Calculated properties

| compound | space group | case | theory | formation energy of a pair of neighbouring anti-site defects [eV] |
|---|---|---|---|---|
| Sr<sub>2</sub>YNbO<sub>6</sub> | #14 | one niobium and one yttrium atom with their lattice sites swapped, charge: 0 | r2SCAN meta-GGA | 1.52 |